Simulation summary

Calculations on the (001) WMo₂Si₆ surface (C222) (19.7 Å slab) with r2SCAN yield a work function Φ of 4.06 eV.
In experiments on HfC (Fm-3m), the work function is 3.4 eV. Calculations on the (110) surface of rock-salt HfC (Fm-3m) (8.1 Å film) with PBE yield a work function Φ of 3.68 eV.